Computed values

Zn$_2$NbTi [P4/mmm] (uniaxial strain ε = -1% along [100]) was studied in HSE (remark: without LO-TO splitting), where its highest zone-center phonon equals 292 cm-1.